DFT results

vdW-DF-C09 run on AsGa2In2P3 (space group R3m) finished: calculated lowest direct band-gap energy E_dir = 0.369 eV
HSE06 run on Co4PtSi5 (space group P4/m) finished: electronic density of states near the Fermi level (within about 0.2 eV) = 0.238 states/eV per atom, spin polarization ratio near the Fermi energy = -26.75 %, maximum local spin moment = 0.974 Bohr magnetons
PET-OMAD-S (machine-learned potential) run on Al2Ga4PSb5 (space group P3m1) finished: atomic volume = 27.1 A^3/atom
HSE06 run on U3ReO12 (space group Im-3m), +0.75% biaxial strain in the (110) plane (remark: doubtful) finished: calculated band gap Eg = 0.24 eV
SevenNet-0 (machine-learned potential) run on Ba2ScTaO6 (space group P4/mmm) finished: incompressibility = 140 GPa
r2SCAN run on MgNiPdSi2Sr (space group P2/m) finished: unit-cell edge length a = 7.265 angstrom, cell length b = 4.187 angstrom, unit cell dimension c = 7.277 angstrom, crystal density = 5.000 g/cm³, average nearest-neighbor distance = 2.577 angstrom, conventional-cell β = 90.21 deg
DD-r2SCANH run on AuBiO2 (space group P2_1/m) finished: calculated lowest direct band-gap energy E_dir = 2.649 eV
optPBE-vdW run on Hf2O8TiV (space group C222) finished: electronic density of states near the Fermi level (within about 0.4 eV) = 0.292 states/eV per atom, spin polarization ratio near the Fermi energy = 93.42 %, maximum local spin moment = 0.946 Bohr magnetons
LDA run on CuGaSe4Si (space group Aem2) (remark: doubtful: it includes the strain energy of another functional's geometry) finished: E_f = -0.36 eV per atom
rev-vdW-DF2 run on Cl2Mg2OS (space group C2) finished: lowest optical-branch frequency at the BZ center (negative for an imaginary mode) = -46.70 1/cm
LAK run on LaIr3Ni2 (space group P6/mmm) finished: electronic density of states near the Fermi level (within about 0.2 eV) = 0.797 states/eV per atom
PBEsol run on Pb2STe4Zn3 (space group R3m) finished: atomic volume = 31.5 A^3/atom
HSE06 run on Al2AsGa4Sb5 (space group C2), +1% biaxial strain in the (001) plane, other dimensions held finished: calculated band gap Eg = 0.97 eV
r2SCAN run on Pb3ZnSSe3 (space group Amm2) finished: atomic volume = 28.0 A^3/atom
r2SCAN run on TaNbCo4 (space group P-3m1) finished: elastic stiffness coefficient c33 = 240.4 GPa, elastic stiffness coefficient c44 = 48.14 GPa, Poisson's ratio (Voigt–Reuss–Hill average) = 0.369, longitudinal wave velocity of the polycrystalline aggregate = 4.776 km s⁻¹, isotropic aggregate VS = 2.175 km s⁻¹, Debye temperature from elastic wave velocities = 310.6 K
PBEsol run on NiSn2U (space group P4/nmm) (remark: not the ground state) finished: elastic stiffness coefficient c13 = 55.32 GPa, elastic stiffness coefficient c33 = 132.0 GPa, elastic stiffness coefficient c44 = 36.49 GPa, maximum local spin moment = 1.456 Bohr magnetons, Poisson's ratio (Voigt–Reuss–Hill average) = 0.298, longitudinal wave velocity of the polycrystalline aggregate = 3.741 km s⁻¹